First-principles data

We ran r²SCAN+rVV10 on tetragonal (P4mm) BaTiO$_3$(001) sandwiched between short-circuited Pt(001) electrodes (17 cation planes thick, ending in TiO2, fcc Pt strained to fit the film, abrupt single-domain model, with Sn in place of all the outermost cations at its top interface, polarized toward the top interface, reached by spontaneous reversal from the opposite polarity, planes counted from the interface that the polarization points away from) (remark: not checked against measurements) and found that its out-of-plane polar cation-anion offset in cation plane 7 is 0.18 Å, its out-of-plane polar cation-anion offset in cation plane 8 is 0.18 Å, its out-of-plane polar cation-anion offset in cation plane 9 is 0.18 Å, its out-of-plane polar cation-anion offset in cation plane 10 is 0.18 Å, its out-of-plane polar cation-anion offset in cation plane 11 is 0.18 Å and its out-of-plane polar cation-anion offset in cation plane 12 is 0.18 Å.